Within LAK on r2SCAN geometries, AlN:Se (P6₃mc) with [Se] = 6.7×10²⁰ cm⁻³ (1.39% of N sites) (periodic array of neutral dopants, undoped r2SCAN lattice, site symmetry m, no SOC) (remark: not checked against measurements) is found to have a ΔE_VBM (doped minus undoped, host cores aligned) of 0.023 eV, a VBM spectral weight of 79 %, a percentage contribution of selenium to the valence band maximum (VBM) of 6.7 %, a minority-minus-majority spin splitting of the valence band maximum (VBM) of 0.009 eV, a host-core-aligned shift of the conduction band minimum (CBM) with doping of 0.012 eV and a fraction of spectral weight preserved at the conduction band edge of 86 %.